Calculated properties

Q: What does DFT (r2SCAN) give for InZn3CuS5 (space group P1)?
A: The rigidity modulus is 32 GPa and the elastic modulus (E) is 84 GPa.

Q: What does DFT (r2SCAN) give for AlZn2CaSi (space group Imm2)?
A: The formation energy per atom is -0.37 eV atom⁻¹.

Q: What does r2SCAN+rVV10 give for Ta2MoSeS5 (space group Cm)?
A: The rigidity modulus is 34 GPa and the elastic modulus (E) is 84 GPa.

Q: What does r2SCAN+rVV10 give for MoNbSe4 (space group P-6m2)?
A: The average volume per atom is 21.4 A^3/atom.

Q: What does r2SCAN+rVV10 give for TaPrO4 (space group P21/c) (remark: 4f levels left out)?
A: The computed band gap is 4.10 eV.

Q: What does a search for surface states (r2SCAN+rVV10) give for Zn4Te3Se (space group P-43m) (face: (1 1 0), atoms: as cut)?
A: The computed energy range of the band gap covered by surface states is 0.23 eV, the computed in-gap extent of occupied surface states above the bulk VBM is 0.01 eV and the computed extension of empty surface states into the gap from the conduction band edge is 0.22 eV.

Q: What does the study of adsorption in HSE06+D4 (starting from r2SCAN's structures) give for the (021) surface of C49 HfGe2?
A: The ΔE_ads of H (HSE06-D4) is -0.21 eV, the ΔE_ads of S (HSE06-D4) is -2.13 eV and the ΔE_H* − ΔE_S* at the HSE06-D4 level is 1.91 eV.

Q: What does r2SCAN+rVV10 give for YScSe2 (space group R-3m)?
A: The bulk modulus B_0 is 89 GPa.